Crystal & System & Method & Remark & Result \\
\hline
TiN (100), bare & reaction MoCl5 → MoCl4* + Cl* at a full inhibitor layer of phenol (bound by phenol → C6H5O* + ½ H2; 5.6 per nm²), in-plane cell area 1.78 nm², pressure of the gas 10 Pa & transition-state theory on optB88-vdW//r2SCAN+rVV10 & not checked against measurements; from a constrained structure, not a true saddle; its electronic state is in doubt; the adsorbed precursor is ionized, so this holds only at about one per cell; the final products' energy is unknown; the top may be a constrained point on the way into the layer; with estimated vibrations & log10 of net reaction events per site per second at 250 °C, disregarding competing reactions -41.4; log10 of net reaction events per site per second at 400 °C, disregarding competing reactions -32.7; log10 of net reaction events per site per second at 550 °C, disregarding competing reactions -27.1 \\
amorphous SiO2 with 4.1 OH per nm² & reaction O-H* + SiH2I2 → O-SiH2I* + HI at a full inhibitor layer of (dimethylamino)trimethylsilane (bound by SiMe3(NMe2) + H* → SiC3H9* + C2H7N; 2.8 per nm²), less one molecule per cell,, 1.45 nm² cell & rev-vdW-DF2//r2SCAN+rVV10 & not checked against measurements; one patch of a glass that a learned potential made; the slab has a lower form & energy of the adsorbed products relative to the separated reactants -0.32 eV; reaction energy from the separated reactants to the separated products -0.20 eV \\
amorphous HfO2 with 6.7 OH per nm² & reaction O-H* + HfCl4 → O-HfCl3* + HCl at a full inhibitor layer of 1-hexyne (bound by BuCCH + OH* → C6H9* + H2O; 5.0 per nm²), less one molecule per cell,, 1.19 nm² cell, gas at 10 Pa & transition-state theory on HSE06-D3(BJ)//r2SCAN+rVV10 & not checked against measurements; from a constrained structure, not a true saddle; one patch of a glass that a learned potential made; the true top may be higher; with estimated vibrations & Arrhenius activation energy of the surface reaction starting from the adsorbed state at 250 °C 0.09 eV; log10 of the surface reaction rate constant relative to the adsorbed state, k in s⁻¹, T = 250 °C 10.5; log10 of the reaction probability per impingement at T = 250 °C -0.5 \\
bare (0001) face of ruthenium & reaction Ir(acac)3 → C15H20IrO6* + H* (by C-H scission; Ir(acac)3 = tris(acetylacetonato)iridium), 1.57 nm² of surface per supercell & r2SCAN+rVV10 & - & d$_{TS}$(C–H) of the bond cleaved in the reaction 1.41 Å; lower bound on ν$_{imag}$ of the transition state 752 cm^-1; ZPE(TS) − ZPE(separated reactants) -0.27 eV \\
bare (110) face of tungsten & reaction AlCl3 → AlCl3* (between the inhibitors) at a full inhibitor layer of butanethiol (bound by BuSH → C4H9S* + ½ H2; 6.1 per nm²), less one molecule per cell,, in-plane cell area 1.48 nm², pressure of the gas 10 Pa & transition-state theory on optB88-vdW//r2SCAN+rVV10 & not checked against measurements; from a constrained structure, not a true saddle; the inhibitors move aside, over an unknown barrier; the reference layer relaxed to a lower form; the top may be a constrained point on the way into the layer; with estimated vibrations & log10 of net reaction events per site per second at 150 °C, disregarding competing reactions -4.4; log10 of net reaction events per site per second at 250 °C, disregarding competing reactions -3.6; log10 of net reaction events per site per second at 350 °C, disregarding competing reactions -3.0 \\
bare Cu(111) & reaction Si(OH)(OtBu)3 → C12H27O4Si* + H* (by O-H scission; Si(OH)(OtBu)3 = tris(tert-butoxy)(hydroxy)silane), 1.48 nm² cell & optB88-vdW//r2SCAN+rVV10 & not checked against measurements & E(adsorbed products) − E(separated reactants), with the surface annealed -1.46 eV \\
amorphous Al$_{2}$O$_{3}$ with a surface F density of 7.2 nm⁻² & tricarbonyl(trimethylenemethane)ruthenium adsorbed on a full inhibitor layer of aniline (bound by aniline → aniline*; 0.9 per nm²), 1.11 nm² of surface per supercell & transition-state theory on rev-vdW-DF2//r2SCAN+rVV10 & not checked against measurements; one patch of a glass that a learned potential made; the slab has a lower form; with estimated vibrations & log10 of the rate coefficient for molecular desorption in s⁻¹ at 150 °C 12.3 \\